First-principles data

HSE06-D3(BJ)//r2SCAN+rVV10 with a ωB97M-V cluster correction predicts that the reaction GaCl3(g) → GaCl2* + Cl* (dissociative adsorption) at the two atoms of the upper terrace's last dimer (bare Si and bare Si) on otherwise hydrogen-covered silicon (001)-(2×1) surface with SB steps in the rebonded configuration (periodic surface cell, 4.73 nm²) (remark: not checked against measurements) has an adsorption energy prior to reaction, negative for binding of -1.76 eV and a reaction energy with the separated reactants as the zero of energy, to the product of -2.91 eV.
r2SCAN+rVV10 gives the reaction O-SiH3* + N2O → O-SiH2(OH)* + N2 (oxidant's insertion; following O-H* + SiH3(NiPr2) → O-SiH3* + HNiPr2; the grafted Si is bonded to one O of the surface) on OH-terminated α-cristobalite SiO<sub>2</sub>(101), 4.9 single SiOH/nm² (periodic surface cell, 1.63 nm²) (remark: not checked against measurements) an adsorption energy prior to reaction, negative for binding of -0.30 eV, a reaction energy from separated reactants to separated products of -4.07 eV, a ΔE<sub>rxn</sub> from the separated reactants to the separated products, at the most favourable site found of -4.32 eV, an E<sub>rxn</sub> with the gaseous product still adsorbed, relative to the separated reactants of -4.23 eV and a desorption energy E<sub>des</sub> (gaseous product) of 0.17 eV.